First-principles data

- Ti2NbHfO8 (space group Pmmm), under biaxial strain of -3.6% in the (001) plane, other dimensions fixed: MACE-MPA-0 (machine-learned potential) ΔE vs. the undeformed cell 57.33 meV per atom, mean in-plane normal stress in the tension-positive convention -24.16 GPa